DFT results

monoclinic Ga2O3, complex formed by Al incorporated on the Ga sublattice and Mg incorporated on the Ga sublattice (AlGa–MgGa), charge +1, spin 1, on the Ga site with 6 O at a mean 2.00 Å and the Ga site with 6 O at a mean 2.00 Å, about C1 symmetry, nucleus: Ga with 6 O at 1.93 to 2.11 Å, 2.11 Å from the atom with the most spin | HSE06 hybrid DFT (remark: the isotropic part lacks core polarization) | isotropic ⁶⁹Ga hyperfine coupling a -19.4 MHz | axial ⁶⁹Ga hyperfine coupling b (A∥ = a + 2b) 0.21 MHz
wurtzite GaN, complex formed by Mn incorporated on the Ga sublattice and Si incorporated on the Ga sublattice (MnGa–SiGa), charge 0, spin 5/2, about Cs symmetry, nucleus: Ga with 4 N at 1.90 to 1.96 Å, 3.19 Å from the atom with the most spin, mean of 2 alike | PBEsol on HSE06 geometries (remark: the isotropic part lacks core polarization) | isotropic ⁶⁹Ga hyperfine coupling a 12.0 MHz | axial ⁶⁹Ga hyperfine coupling b (A∥ = a + 2b) 0.64 MHz